{"formula": "amorphous indium-gallium oxide (3:1 In:Ga)", "case": "O atom (bonded to 2 In and 1 Ga; 3.07 Å from the defect) at interstitial H (charge -1; as H on metal; nearest metals In at 1.9 Å, In at 2.0 Å, Ga at 2.7 Å, In at 3.2 Å and In at 3.2 Å)", "xc": "LAK on r²SCAN geometries", "remark": "such values missed their lab check; a learned potential made the glass; usually not the lowest form at this charge; includes a lasting rearrangement of the glass", "¹⁷O C_Q [MHz]": 5.39}
{"formula": "low-density amorphous InGaZnO4 (5.24 g/cm³)", "case": "O atom (bonded to 2 Ga and 1 Zn; 3.36 Å from the defect) at interstitial H (charge -1; as a hydroxyl; nearest metals Zn at 2.6 Å, In at 2.7 Å, Ga at 3.4 Å, Ga at 3.5 Å and Zn at 3.6 Å)", "xc": "r2SCAN", "remark": "such values missed their lab check; a learned potential made the glass; metals trap two of the electrons, and in HSE06 such forms are almost never as stable as charge +1; includes a lasting rearrangement of the glass", "¹⁷O C_Q [MHz]": 3.88, "ηQ": 0.53}
{"formula": "a-In–Ga–Zn–O with cation ratio In:Ga:Zn = 4:1:1", "case": "O atom (bonded to 3 In and 1 Zn; 2.79 Å from the defect) at an O vacancy holding one H (charge -1; as H on metal; the missing O was bonded to 3 In; nearest metals In at 1.4 Å, In at 2.2 Å, In at 2.6 Å, In at 3.6 Å and Ga at 3.8 Å)", "xc": "LAK on r²SCAN geometries", "remark": "such values missed their lab check; a learned potential made the glass; metals trap two of the electrons, and in HSE06 such forms are almost never as stable as charge +1; includes a lasting rearrangement of the glass; the sign means little, as η is near 1", "¹⁷O C_Q [MHz]": -2.63}
{"formula": "amorphous In-Zn oxide (In:Zn = 1:1)", "case": "O atom (bonded to 4 Zn at 1.91 to 2.09 Å), defect-free, quenched sample 7", "xc": "LAK on r²SCAN geometries", "remark": "such values missed their lab check; a learned potential made the glass; the sign means little, as η is near 1", "¹⁷O C_Q [MHz]": -2.03}
{"formula": "amorphous In-Ga-Zn oxide (In:Ga:Zn = 3:1:1)", "case": "O atom (bonded to 2 In, 1 Ga and 1 Zn; 2.35 Å from the defect) at an O vacancy holding one H (charge -1; as H on metal; the missing O was bonded to 3 In and 1 Ga; nearest metals Ga at 1.6 Å, In at 1.8 Å, In at 2.3 Å, In at 2.7 Å and In at 3.4 Å)", "xc": "r2SCAN", "remark": "such values missed their lab check; a learned potential made the glass; metals trap two of the electrons, and in HSE06 such forms are almost never as stable as charge +1", "¹⁷O C_Q [MHz]": 1.63, "ηQ": 0.55}
{"formula": "a-In–Ga–Zn–O with cation ratio In:Ga:Zn = 5:1:6", "case": "O atom (bonded to 2 In and 2 Zn; 2.55 Å from the defect) at an O vacancy with one H 2.1 Å away (charge -1; as H on metal; the missing O was bonded to 2 In and 2 Zn; the metals nearest to the vacant site are In at 1.4 Å, Zn at 2.2 Å, Zn at 2.6 Å, Zn at 2.7 Å and In at 2.7 Å)", "xc": "HSE06 on r²SCAN geometries", "remark": "such values missed their lab check; a learned potential made the glass; the structure isn't a minimum in HSE06; it may ionize in a larger cell; metals trap two of the electrons, and in HSE06 such forms are almost never as stable as charge +1", "¹⁷O C_Q [MHz]": 1.97}
{"formula": "amorphous In-Ga oxide (In:Ga = 1:1)", "case": "O atom (neighbours Ga at 1.85 Å (which has 5 O), Ga at 1.90 Å (6 O), Ga at 1.95 Å (5 O); 3.39 Å from the defect) at an O vacancy holding one H (charge +1; as H on metal; the missing O was bonded to 1 In and 2 Ga; nearest metals Ga at 1.9 Å, In at 2.3 Å, Ga at 2.8 Å, In at 3.5 Å and In at 3.6 Å)", "xc": "HSE06 on r²SCAN geometries", "remark": "such values missed their lab check; a learned potential made the glass", "¹⁷O C_Q [MHz]": 4.63, "ηQ": 0.50}
{"formula": "amorphous indium-gallium oxide (2:1 In:Ga)", "case": "O atom (bonded to 1 In and 2 Ga; 3.67 Å from the defect) at an O vacancy (charge 0; the missing O was bonded to 1 In and 2 Ga; nearest metals In at 1.5 Å, Ga at 1.9 Å, In at 3.2 Å, Ga at 3.2 Å and Ga at 3.4 Å)", "xc": "HSE06 on r²SCAN geometries", "remark": "such values missed their lab check; a learned potential made the glass; includes a lasting rearrangement of the glass", "¹⁷O C_Q [MHz]": 5.25}
{"formula": "a-In–Ga–Zn–O with cation ratio In:Ga:Zn = 10:1:1", "case": "O atom (bonded to 3 In and 1 Zn; 3.24 Å from the defect) at interstitial H (charge -1; as H on metal; nearest metals In at 1.9 Å, In at 2.2 Å, Ga at 2.9 Å, Zn at 2.9 Å and In at 3.1 Å)", "xc": "LAK on r²SCAN geometries", "remark": "such values missed their lab check; a learned potential made the glass; usually not the lowest form at this charge", "¹⁷O C_Q [MHz]": -1.62}
{"formula": "amorphous gallium-zinc oxide (1:1 Ga:Zn)", "case": "O atom (bonded to 1 Ga and 2 Zn; 3.65 Å from the defect) at interstitial H (charge +1; as a hydroxyl; nearest metals Zn at 2.3 Å, Ga at 2.6 Å, Ga at 2.6 Å, Zn at 2.6 Å and Zn at 2.7 Å)", "xc": "LAK on r²SCAN geometries", "remark": "such values missed their lab check; a learned potential made the glass", "¹⁷O C_Q [MHz]": 4.61}
{"formula": "amorphous In-Ga-Zn oxide (In:Ga:Zn = 1:1:2)", "case": "O atom (bonded to 2 In and 2 Ga; 3.94 Å from the defect) at an O vacancy with one H 2.1 Å away (charge -1; as H on metal; the missing O was bonded to 1 Ga and 3 Zn; the metals nearest to the vacant site are Ga at 1.5 Å, Zn at 1.7 Å, Zn at 1.8 Å, Zn at 2.0 Å and Zn at 3.3 Å)", "xc": "HSE06 on r²SCAN geometries", "remark": "such values missed their lab check; a learned potential made the glass; it may ionize in a larger cell; metals trap two of the electrons, and in HSE06 such forms are almost never as stable as charge +1; the sign means little, as η is near 1", "¹⁷O C_Q [MHz]": -3.02}
{"formula": "amorphous indium-zinc oxide (2:1 In:Zn)", "case": "O atom (bonded to 2 In and 2 Zn; to 1 In and 3 Zn without the defect; 3.07 Å from the defect) at interstitial H (charge -1; as a hydroxyl; nearest metals Zn at 2.5 Å, Zn at 2.7 Å, In at 2.7 Å, In at 3.0 Å and In at 3.0 Å)", "xc": "r2SCAN", "remark": "such values missed their lab check; a learned potential made the glass; the structure isn't a minimum in HSE06; it may ionize in a larger cell; metals trap two of the electrons, and in HSE06 such forms are almost never as stable as charge +1; includes a lasting rearrangement of the glass", "¹⁷O C_Q [MHz]": -1.98, "ηQ": 0.69}
{"formula": "amorphous gallium-zinc oxide (5:1 Ga:Zn)", "case": "O atom (bonded to 3 Ga; to 4 Ga without the defect; 2.95 Å from the defect) at an O vacancy (charge +2; the missing O was bonded to 3 Ga; nearest metals Ga at 2.3 Å, Ga at 2.3 Å, Ga at 2.9 Å, Ga at 3.0 Å and Zn at 3.3 Å)", "xc": "HSE06 on r²SCAN geometries", "remark": "such values missed their lab check; a learned potential made the glass; includes a lasting rearrangement of the glass", "¹⁷O C_Q [MHz]": 5.67}
{"formula": "amorphous indium-gallium oxide (1:5 In:Ga)", "case": "O atom (bonded to 1 In and 2 Ga at 1.81 to 2.25 Å), pristine, quenched model 8", "xc": "LAK on r²SCAN geometries", "remark": "such values missed their lab check; a learned potential made the glass", "¹⁷O C_Q [MHz]": 4.94}
{"formula": "amorphous-phase Ga2O3", "case": "O atom (bonded to 3 Ga; 2.58 Å from the defect) at an O vacancy holding two H (charge 0; as two H on metals; the missing O was bonded to 3 Ga; nearest metals Ga at 1.6 Å, Ga at 2.0 Å, Ga at 2.1 Å, Ga at 3.0 Å and Ga at 3.6 Å)", "xc": "r2SCAN", "remark": "such values missed their lab check; a learned potential made the glass", "¹⁷O C_Q [MHz]": 5.34, "ηQ": 0.47}
{"formula": "a-In–Ga–Zn–O with cation ratio In:Ga:Zn = 2:1:2", "case": "O atom (bonded to 4 In at 2.19 to 2.41 Å), pristine, quenched model 5", "xc": "r²SCAN with semicore states", "remark": "such values missed their lab check; a learned potential made the glass", "¹⁷O C_Q [MHz]": -2.61}
{"formula": "a-In–Ga–Zn–O with cation ratio In:Ga:Zn = 1:4:1", "case": "O atom (bonded to 1 In and 2 Ga at 1.93 to 2.14 Å), pristine, quenched model 5", "xc": "r²SCAN with semicore states", "remark": "such values missed their lab check; a learned potential made the glass", "¹⁷O C_Q [MHz]": 5.76}
{"formula": "a-In–Ga–Zn–O with cation ratio In:Ga:Zn = 2:3:1", "case": "O atom (of a hydroxyl; neighbours Zn at 2.18 Å (which has 6 O), In at 2.20 Å (3 O), In at 2.28 Å (6 O); H at 1.001 Å; 1.0 Å from the defect) at interstitial H (charge -1; as a hydroxyl; nearest metals Zn at 2.2 Å, In at 2.4 Å, In at 2.6 Å, In at 2.8 Å and Ga at 3.3 Å)", "xc": "r2SCAN", "remark": "such values missed their lab check; a learned potential made the glass; metals trap two of the electrons, and in HSE06 such forms are almost never as stable as charge +1", "¹⁷O C_Q [MHz]": -4.08, "ηQ": 0.75}
{"formula": "amorphous indium-zinc oxide (1:5 In:Zn)", "case": "O atom (bonded to 1 In and 3 Zn; 3.76 Å from the defect) at interstitial H (charge -1; as a hydroxyl; nearest metals Zn at 2.4 Å, Zn at 2.4 Å, Zn at 2.5 Å, Zn at 2.6 Å and Zn at 2.6 Å)", "xc": "r2SCAN", "remark": "such values missed their lab check; a learned potential made the glass; it may ionize in a larger cell; metals trap two of the electrons, and in HSE06 such forms are almost never as stable as charge +1; includes a lasting rearrangement of the glass", "¹⁷O C_Q [MHz]": -2.94, "ηQ": 0.61}
{"formula": "a-In–Ga–Zn–O with cation ratio In:Ga:Zn = 1:2:1", "case": "O atom (bonded to 2 Ga and 2 Zn; 3.94 Å from the defect) at interstitial H (charge -1; as H on metal; nearest metals Ga at 1.6 Å, Zn at 2.1 Å, In at 2.8 Å, Zn at 3.0 Å and Zn at 3.2 Å)", "xc": "HSE06 on r²SCAN geometries", "remark": "such values missed their lab check; a learned potential made the glass; usually not the lowest form at this charge", "¹⁷O C_Q [MHz]": 1.69}
{"formula": "amorphous gallium-zinc oxide (1:5 Ga:Zn)", "case": "O atom (bonded to 4 Zn; 2.86 Å from the defect) at an O vacancy with one H 2.3 Å away (charge -1; as H on metal; the missing O was bonded to 2 Ga and 1 Zn; the metals nearest to the vacant site are Ga at 1.6 Å, Ga at 1.8 Å, Zn at 2.5 Å, Zn at 2.9 Å and Zn at 3.3 Å)", "xc": "HSE06 on r²SCAN geometries", "remark": "such values missed their lab check; a learned potential made the glass; metals trap two of the electrons, and in HSE06 such forms are almost never as stable as charge +1; the sign means little, as η is near 1", "¹⁷O C_Q [MHz]": -1.31}
{"formula": "amorphous gallium-zinc oxide (1:2 Ga:Zn)", "case": "O atom (bonded to 1 Ga and 3 Zn at 1.84 to 2.14 Å), pristine, quenched model 4", "xc": "LAK on r²SCAN geometries", "remark": "such values missed their lab check; a learned potential made the glass", "¹⁷O C_Q [MHz]": -1.49}
{"formula": "a-In–Ga–Zn–O with cation ratio In:Ga:Zn = 2:1:3", "case": "O atom (bonded to 3 In and 1 Ga; to 2 In and 1 Ga without the defect; 2.34 Å from the defect) at an O vacancy with two H 3.6 and 3.9 Å away (charge +2; as one H on metal and a hydroxyl; the missing O was bonded to 1 In and 3 Zn; the metals nearest to the vacant site are Zn at 1.7 Å, Zn at 2.2 Å, Zn at 2.2 Å, In at 2.5 Å and Zn at 3.0 Å)", "xc": "LAK on r²SCAN geometries", "remark": "such values missed their lab check; a learned potential made the glass", "¹⁷O C_Q [MHz]": 2.59}
{"formula": "amorphous indium-zinc oxide (1:2 In:Zn)", "case": "O atom (bonded to 1 In and 3 Zn; 2.92 Å from the defect) at an O vacancy (charge +2; the missing O was bonded to 1 In and 3 Zn; nearest metals Zn at 2.0 Å, Zn at 2.1 Å, Zn at 2.5 Å, In at 2.8 Å and In at 2.9 Å)", "xc": "HSE06 on r²SCAN geometries", "remark": "such values missed their lab check; a learned potential made the glass; includes a lasting rearrangement of the glass", "¹⁷O C_Q [MHz]": 2.34}
{"formula": "amorphous-phase In2O3", "case": "O atom (bonded to 4 In at 2.11 to 2.32 Å), pristine, quenched model 5", "xc": "LAK on r²SCAN geometries", "remark": "such values missed their lab check; a learned potential made the glass", "¹⁷O C_Q [MHz]": 2.77}
{"formula": "amorphous gallium-zinc oxide (2:1 Ga:Zn)", "case": "O atom (bonded to 2 Ga and 1 Zn; 2.07 Å from the defect) at interstitial H (charge +1; as a hydroxyl; nearest metals Ga at 2.5 Å, Ga at 2.6 Å, Ga at 2.7 Å, Zn at 2.9 Å and Ga at 2.9 Å)", "xc": "LAK on r²SCAN geometries", "remark": "such values missed their lab check; a learned potential made the glass; includes a lasting rearrangement of the glass", "¹⁷O C_Q [MHz]": 4.42}
{"formula": "a-In–Ga–Zn–O with cation ratio In:Ga:Zn = 1:1:4", "case": "O atom (bonded to 2 Ga and 1 Zn; 2.82 Å from the defect) at an O vacancy holding one H (charge -1; as H on metal; the missing O was bonded to 1 In, 1 Ga and 2 Zn; nearest metals Ga at 1.9 Å, Zn at 2.1 Å, In at 2.4 Å, Zn at 2.6 Å and In at 3.3 Å)", "xc": "r2SCAN", "remark": "such values missed their lab check; a learned potential made the glass; it may ionize in a larger cell; metals trap two of the electrons, and in HSE06 such forms are almost never as stable as charge +1", "¹⁷O C_Q [MHz]": 4.07, "ηQ": 0.86}
{"formula": "a-In–Ga–Zn–O with cation ratio In:Ga:Zn = 3:2:1", "case": "O atom (bonded to 2 In and 1 Ga; 3.13 Å from the defect) at an O vacancy (charge 0; the missing O was bonded to 2 In and 1 Ga; nearest metals In at 1.5 Å, In at 1.8 Å, Ga at 2.2 Å, In at 3.6 Å and Ga at 3.7 Å)", "xc": "LAK on r²SCAN geometries", "remark": "such values missed their lab check; a learned potential made the glass; the structure isn't a minimum in HSE06", "¹⁷O C_Q [MHz]": 5.02}
{"formula": "a-In–Ga–Zn–O with cation ratio In:Ga:Zn = 1:3:2", "case": "O atom (bonded to 1 In, 1 Ga and 1 Zn at 1.84 to 2.15 Å), pristine, quenched model 6", "xc": "LAK on r²SCAN geometries", "remark": "such values missed their lab check; a learned potential made the glass", "¹⁷O C_Q [MHz]": 3.69}
{"formula": "amorphous In-Zn oxide (In:Zn = 5:1)", "case": "O atom (bonded to 4 In at 2.13 to 2.41 Å), defect-free, quenched sample 4", "xc": "r²SCAN with semicore states", "remark": "such values missed their lab check; a learned potential made the glass", "¹⁷O C_Q [MHz]": -3.34}
{"formula": "a-In–Ga–Zn–O with cation ratio In:Ga:Zn = 3:1:2", "case": "O atom (bonded to 2 In, 1 Ga and 1 Zn; to 1 In, 2 Ga and 1 Zn without the defect; 1.47 Å from the defect) at an O vacancy (charge +2; the missing O was bonded to 2 In, 1 Ga and 1 Zn; nearest metals In at 1.9 Å, Ga at 2.0 Å, In at 2.6 Å, In at 2.9 Å and Zn at 3.2 Å)", "xc": "LAK on r²SCAN geometries", "remark": "such values missed their lab check; a learned potential made the glass; includes a lasting rearrangement of the glass", "¹⁷O C_Q [MHz]": 1.64}
{"formula": "amorphous indium-zinc oxide (1:3 In:Zn)", "case": "O atom (bonded to 3 Zn; to 4 Zn without the defect; 2.17 Å from the defect) at an O vacancy (charge +2; the missing O was bonded to 4 Zn; nearest metals Zn at 1.9 Å, Zn at 2.1 Å, Zn at 2.4 Å, Zn at 2.9 Å and Zn at 2.9 Å)", "xc": "HSE06 on r²SCAN geometries", "remark": "such values missed their lab check; a learned potential made the glass", "¹⁷O C_Q [MHz]": 3.73}